[PBE+D3] K9Te3H2F in P-3m1, tellurium-site antimony (site 2 of 2), 1 in every 6 substituted: net spin moment of the cell = 1 μB, largest spin moment on one atom = 0.267 μB
[PBE] Fe3PtNi2 in Cmmm, (100) surface, 5.5 Å film: work function = 4.75 eV
[PBE] K5CuSb2 in R-3m, copper-site lead, (0001) biaxial strain ε∥ = +1.2% (ordered-cell indexing), 14.3% Pb: net spin moment of the cell = 1 μB, largest spin moment on one atom = 0.517 μB
[PBE+D3(BJ)] CuTe2Cl in P21/c, 2D sheet, 2-layer: mean electron mass = 2.68 m_e
[PBEsol] Fe3Ni2Au3 in P2/m: net moment = 1.16 μB/atom
[PBEsol] MgSc3Ag4 in Im-3m (remark: doubtful: the average over energy may be far from the value at the Fermi level itself, and can even change the other way): density of states within about 0.4 eV of the Fermi level = 0.855 states/eV per atom
[LDA] GaBP2 in R3m, gallium-site zinc, 1 in every 7 substituted (remark: doubtful): computed gap between filled and empty levels = 0.000 eV
[r2SCAN] C14 ZrOs2, zirconium-site scandium, 1 in every 12 substituted: density of states within about 0.4 eV of the Fermi level = 0.858 states/eV per atom